crystal & space group & method & remark & GaBiS$_2$–GaSbS$_2$ mixing energy (R$\bar{3}$m endmembers as reference) [meV atom⁻¹] \\
\hline
BiGa$_2$SbS$_4$ & #10 & MS1 & doubtful: it includes the strain energy of another functional's geometry & 2.336 \\
Bi$_3$Ga$_4$SbS$_8$ & #166 & PBEsol & - & 1.587 \\